{"compound": "Co", "space_group": "Fm-3m", "system": "(111) surface, 12.2 Å film", "method": "revPBE", "magnetization M [μB per atom]": 1.72}
{"compound": "α-cristobalite silicon dioxide", "space_group": "No. 92", "system": "(001) facet, 5.3-Å-thick slab", "method": "SevenNet-0 (machine-learned potential)", "surface energy γ [J m-2]": 1.91, "experimental value": "SiO2 (amorphous): mean surface energy 0.26 J/m² (296 K, total surface energy, anhydrous, heat of solution)"}
{"compound": "Bi4Te2Se", "space_group": "No. 166", "system": "(11-20) facet, 6.6-Å-thick slab", "method": "DFT-PBE", "work function φ [eV]": 4.11}
{"compound": "Ge2STe", "space_group": "No. 8", "system": "(010) facet, 8.1-Å-thick slab", "method": "PET-OMat-S (machine-learned potential)", "surface energy γ [J m-2]": 0.21}
{"compound": "Cs2PtC2", "space_group": "No. 164", "system": "(11-20) facet, 5.6-Å-thick slab", "method": "DFT-PBEsol", "E_vac − E_CBM [eV]": 0.59}
{"compound": "CoNi2Al3", "space_group": "P-3m1", "system": "(10-10) surface, 7.0 Å film", "method": "DFT (LDA)", "remark": "doubtful: it includes the strain energy of another functional's geometry", "surface energy γ [J m-2]": 2.35}
{"compound": "SiSn", "space_group": "No. 166", "system": "(11-20) facet, film thickness: 6.4 Å, termination: H", "method": "DFT-PBE", "ionization energy [eV]": 4.82}
{"compound": "ZrOTe", "space_group": "No. 198", "method": "MACE-MPA-0 (machine-learned potential)", "longitudinal wave speed cL in a polycrystal [km s⁻¹]": 4.900, "shear sound speed (polycrystalline) [km s⁻¹]": 2.148, "elastic-constant Debye temperature TD [K]": 276.5}